Computed values

Compound & Space group & Functional & Result \\
\hline
tetragonal Ca2Ir3AlSi4 & P-4m2 & r²SCAN & unscreened Drude plasma energy 4.50 eV; lowest bare plasma energy over all polarisations 2.87 eV; ħω of the lowest plasmon 18.02 eV; localized surface plasmon resonance quality factor −ε_1/ε_2 at 633 nm 0.73; solar absorptance of an opaque sample 37 %; daylight transmission at 10 nm thickness 39 % \\
orthorhombic Sc2Rh2In & Immm & r²SCAN & unscreened Drude plasma energy 4.28 eV; lowest bare plasma energy over all polarisations 3.28 eV; ħω of the lowest plasmon 11.99 eV; solar absorptance of an opaque sample 45 %; daylight transmission at 10 nm thickness 25 %; hyperbolic spectral bandwidth Δ(ħω) 0.00 eV \\
L21 Pd2ZrSn & - & r²SCAN & unscreened Drude plasma energy 4.21 eV; ħω of the lowest plasmon 14.22 eV; solar absorptance of an opaque sample 52 %; daylight transmission at 10 nm thickness 31 %; mean interband ε″ (800–2500 nm) 18 \\
rhombohedral SrY2Ag2Al7 & R-3m & r²SCAN & unscreened Drude plasma energy 3.94 eV; lowest bare plasma energy over all polarisations 3.41 eV; ħω of the lowest plasmon 13.59 eV; solar absorptance of an opaque sample 41 %; daylight transmission at 10 nm thickness 18 %; hyperbolic spectral bandwidth Δ(ħω) 0.00 eV \\
cubic AuIn7 & Fm-3m & r²SCAN & unscreened Drude plasma energy 8.91 eV; ħω of the lowest plasmon 11.14 eV; localized surface plasmon resonance quality factor −ε_1/ε_2 at 633 nm 2.1; solar absorptance of an opaque sample 10 %; daylight transmission at 10 nm thickness 14 %; mean interband ε″ (800–2500 nm) 58 \\
Heusler Cu2ZnAl & - & r²SCAN & unscreened Drude plasma energy 8.54 eV; ħω of the lowest plasmon 1.59 eV; transparency window width above the plasmon energy 0.00 eV; solar absorptance of an opaque sample 29 %; daylight transmission at 10 nm thickness 15 %; mean interband ε″ (800–2500 nm) 0.46 \\
orthorhombic ordered Sr1.5Ca1.5Au2 & Amm2 & r²SCAN & unscreened Drude plasma energy 2.89 eV; lowest bare plasma energy over all polarisations 2.70 eV; ħω of the lowest plasmon 8.08 eV; localized surface plasmon resonance quality factor −ε_1/ε_2 at 633 nm 1.1; solar absorptance of an opaque sample 33 %; daylight transmission at 10 nm thickness 48 % \\
Au4Ga & Cmmm & r²SCAN & unscreened Drude plasma energy 7.53 eV; lowest bare plasma energy over all polarisations 7.34 eV; localized surface plasmon resonance quality factor −ε_1/ε_2 at 633 nm 2.1; solar absorptance of an opaque sample 21 %; daylight transmission at 10 nm thickness 37 %; hyperbolic spectral bandwidth Δ(ħω) 0.00 eV \\
tetragonal LaPdGeP & P4/nmm & r²SCAN & unscreened Drude plasma energy 3.77 eV; lowest bare plasma energy over all polarisations 2.10 eV; ħω of the lowest plasmon 15.28 eV; solar absorptance of an opaque sample 57 %; daylight transmission at 10 nm thickness 33 %; hyperbolic spectral bandwidth Δ(ħω) 0.00 eV \\
rhombohedral CaAg4In2Ga & R-3m & r²SCAN & unscreened Drude plasma energy 6.14 eV; lowest bare plasma energy over all polarisations 5.51 eV; ħω of the lowest plasmon 10.55 eV; localized surface plasmon resonance quality factor −ε_1/ε_2 at 633 nm 0.78; solar absorptance of an opaque sample 25 %; daylight transmission at 10 nm thickness 20 % \\
tetragonal Sr4GaAs4 & P42/nmc & r2SCAN+rVV10 & unscreened Drude plasma energy 1.77 eV; lowest bare plasma energy over all polarisations 1.66 eV; ħω of the lowest plasmon 13.09 eV; solar absorptance of an opaque sample 73 %; daylight transmission at 10 nm thickness 62 %; hyperbolic spectral bandwidth Δ(ħω) 0.00 eV \\
tetragonal CaLa2Rh4As3 & P-4m2 & r²SCAN & unscreened Drude plasma energy 1.81 eV; lowest bare plasma energy over all polarisations 1.74 eV; ħω of the lowest plasmon 13.51 eV; solar absorptance of an opaque sample 51 %; daylight transmission at 10 nm thickness 20 %; hyperbolic spectral bandwidth Δ(ħω) 0.00 eV \\
tetragonal Ba2AgZn3Sb4 & P-4m2 & r2SCAN+rVV10 & unscreened Drude plasma energy 4.70 eV; lowest bare plasma energy over all polarisations 0.70 eV; ħω of the lowest plasmon 11.71 eV; solar absorptance of an opaque sample 48 %; daylight transmission at 10 nm thickness 28 %; hyperbolic spectral bandwidth Δ(ħω) 0.82 eV \\
orthorhombic Y3GeO2 & Immm & r²SCAN & unscreened Drude plasma energy 4.09 eV; lowest bare plasma energy over all polarisations 3.35 eV; ħω of the lowest plasmon 11.03 eV; solar absorptance of an opaque sample 54 %; daylight transmission at 10 nm thickness 55 %; hyperbolic spectral bandwidth Δ(ħω) 0.00 eV \\
YScAl & Cmcm & r²SCAN & unscreened Drude plasma energy 3.23 eV; lowest bare plasma energy over all polarisations 2.21 eV; ħω of the lowest plasmon 13.08 eV; solar absorptance of an opaque sample 46 %; daylight transmission at 10 nm thickness 22 %; hyperbolic spectral bandwidth Δ(ħω) 0.00 eV \\
rhombohedral YPt8Ag3 & R3m & r²SCAN & unscreened Drude plasma energy 4.61 eV; lowest bare plasma energy over all polarisations 4.38 eV; localized surface plasmon resonance quality factor −ε_1/ε_2 at 633 nm 0.45; solar absorptance of an opaque sample 32 %; daylight transmission at 10 nm thickness 25 %; hyperbolic spectral bandwidth Δ(ħω) 0.00 eV \\